First-principles data

BiVO4 (BVO) in Pnna, neutral O_i, 48-atom cell, μ_i = μ_i(pure element); r2SCAN meta-GGA; defect formation enthalpy ΔH_f: 1.38 eV
Ag4CuIn in Cm, neutral V_In (12-fold site), 36-atom cell, μ_i = μ_i(pure element); r²SCAN+D3(BJ)-ATM; defect formation enthalpy ΔH_f: 0.60 eV
Hf2IrAl3 in R-3m, neutral Al_Hf, 24-atom cell, μ_i = μ_i(pure element); HSE06 hybrid DFT (remark: doubtful: it includes the strain energy of another functional's geometry); defect formation enthalpy ΔH_f: 1.27 eV
Ti3Co2Ga3 in P31m, neutral Ga_Ti, 24-atom cell, μ_i = μ_i(pure element); vdW-DF2 (remark: doubtful: it includes the strain energy of another functional's geometry); defect formation enthalpy ΔH_f: 1.66 eV
Mg2ZrRh in C2/m, neutral V_Rh, 32-atom cell, μ_i = μ_i(pure element); r2SCAN meta-GGA; defect formation enthalpy ΔH_f: 2.36 eV
Ta2Nb4As3P3 in Cm, neutral V_Nb (site 4 of 4), 36-atom cell, μ_i = μ_i(pure element); r²SCAN+SOC (remark: doubtful: it includes the strain energy of another functional's geometry); defect formation enthalpy ΔH_f: 4.11 eV
Ti2HfNb2C5 in R3m, neutral Nb_Ti (site 2 of 2), 40-atom cell, μ_i = μ_i(pure element); HSE06 hybrid DFT (remark: doubtful: it includes the strain energy of another functional's geometry); defect formation enthalpy ΔH_f: 0.44 eV
Ba3Rh2BiO9 in P-3m1, neutral V_Ba (site 2 of 2), 30-atom cell, μ_i = μ_i(pure element); MACE-MPA-0 (machine-learned potential); defect formation enthalpy ΔH_f: 6.93 eV
Mn3Ir in Pm-3m, neutral C_i, supercell of 32 atoms, under manganese-rich conditions; DFT (PBEsol) (remark: doubtful); defect formation enthalpy ΔH_f: -1.31 eV
SrCuInS3 in Cmcm, neutral V_Sr, 36-atom cell, μ_i = μ_i(pure element); DFT (PBEsol); defect formation enthalpy ΔH_f: 5.25 eV
PtPdAuBi in F-43m, neutral V_Bi, 32-atom cell, μ_i = μ_i(pure element); PET-OMAD-S (machine-learned potential); defect formation enthalpy ΔH_f: 1.20 eV
CuCd2GaTe4 in I-42m, neutral V_Cd, 32-atom cell, μ_i = μ_i(pure element); r²SCAN+D4+SOC (remark: doubtful: it includes the strain energy of another functional's geometry); defect formation enthalpy ΔH_f: 1.95 eV
Sr2Sc2O5 in C2/m, neutral V_O (3-fold site), 36-atom cell, μ_i = μ_i(pure element); HSE06 hybrid DFT; defect formation enthalpy ΔH_f: 6.56 eV
InSbSTe2 in P1, neutral V_In (site 2 of 2), 30-atom cell, μ_i = μ_i(pure element); DFT-LDA (remark: doubtful: it includes the strain energy of another functional's geometry); defect formation enthalpy ΔH_f: 2.21 eV
La5PdCu2 in Fmmm, neutral V_Pd, 32-atom cell, μ_i = μ_i(pure element); HSE06 hybrid DFT (remark: doubtful: it includes the strain energy of another functional's geometry); defect formation enthalpy ΔH_f: 2.35 eV
Ca2PtNi3 in R-3m, neutral C_i, 24-atom cell, μ_i = μ_i(pure element); r2SCAN meta-GGA; defect formation enthalpy ΔH_f: -0.08 eV